Calculated properties

Task: estimate the HSE06 ΔSCF on r²SCAN+rVV10 geometries result for a C atom (bonded to 3 H and S) of intact adsorbed MeSH on dehydrated amorphous SiO2 surface exposing strained silicon atoms and bearing 1.4 free OH groups per square nanometer (adsorption density 0.69 nm⁻²) (remark: its lab check passed, but had no case like this; one small patch, and a learned potential made the glass; the surface is metastable, as it has a lower form).
Answer: C 1s XPS peak position on a binding-energy scale zeroed at the adsorbate-free surface's vacuum level and calibrated with one measured line 292.25 eV

Task: estimate the r²SCAN ΔSCF on r²SCAN+rVV10 geometries result for a C atom (in C2H3O2; bonded to 3 H and C) of reacted acetic acid (split into C2H3O2 (on Hf) and H (on O)) on hydroxylated m-HfO2(001) slab with 7.6 bridge-bonded OH per nm² of surface (adsorption density 0.95 nm⁻²) (remark: its lab check passed, but had no case like this; other products may be lower).
Answer: C 1s XPS peak position on a binding-energy scale zeroed at the adsorbate-free surface's vacuum level and calibrated with one measured line 290.17 eV

Q: What does RPBE ΔSCF on r²SCAN+rVV10 geometries give for a C atom (in C8H24N4Ta; bonded to 3 H and N; one of 8 alike) of the adsorbed product of the step Ta(NMe2)5 → Ta(NMe2)4* + NMe2* on bare Mo(110) (coverage 0.89 per nm²) (remark: its lab check passed, but had no case like this; the product may have lower forms; the hole is probably overscreened in this small cell; a charge-transfer final state, so the main line may lie higher)?
A: The C 1s core-level binding energy (CLBE, Fermi-level reference, aligned to one measured peak) is 286.46 eV.

Task: estimate the RPBE ΔSCF on r²SCAN+rVV10 geometries result for a C atom (in C14H17Ru; bonded to H, 2 C and Ru; one of 5 alike) of the adsorbed product of the step Ru(EtCp)2 → C14H17Ru* + H* (Ru(EtCp)2 dissociates at a C-H bond of an ethyl's CH3) on clean Ru(0001) surface (adsorption density 0.99 nm⁻²) (remark: its lab check passed, but had no case like this; the product may have lower forms; the hole is probably overscreened in this small cell; a charge-transfer final state, so the main line may lie higher).
Answer: C 1s core-level binding energy (CLBE, Fermi-level reference, aligned to one measured peak) 285.30 eV